Compound  Symmetry  Functional  Remark  Energy relative to the octahedral (1T) structure [meV/atom]
HfS$_{2}$  #227  r²SCAN+D3(BJ)  -  9.29
Se$_{2}$Sn  #166  HISS+SOC  doubtful: it includes the strain energy of another functional's geometry  1.25